First-principles data

CuNbSb3Ta (I212121, No. 24) by PET-OMat-S (machine-learned potential) -> formation energy -0.1 eV atom⁻¹
Co11Si5 (Pm-3m) by HSE06 -> formation energy -0.4 eV atom⁻¹